DFT results

According to RPBE, interstitial C at the Σ5 (310)[001] symmetric tilt grain boundary in θ-CuAl2 (1.1 at/nm² of solute) (remark: not checked against measurements; may include another fault beside the boundary) has a segregation energy from the same sort of site in bulk CuAl2 (negative if bound) at the most stable site of -0.24 eV.